DFT results

r2SCAN with half a core hole gives an O atom (neighbours Zn at 1.88 Å (which has 4 O), Ga at 1.93 Å (5 O), Zn at 1.93 Å (4 O)) in InGaZnO4 quenched into the amorphous state at 3 K ps⁻¹ (quenched structure 3, no defects, broadening of 1 eV, energy axis shifted so the ZnO peak matches experiment) (remark: not checked against measurements; a learned potential made the glass) an oxygen K-edge photoabsorption cross section at peak 1 of 3 of 1.15 Mb, an O K-edge XAS intensity at the top of peak 2 of 3 (as a cross section) of 0.82 Mb and an O K-edge absorption cross section at the 3rd of 3 peaks of 0.62 Mb.